Simulation summary

Calculations on Zn4CaTe5 (I-4m2) with r2SCAN yield a conduction-band effective mass of 0.14 m₀.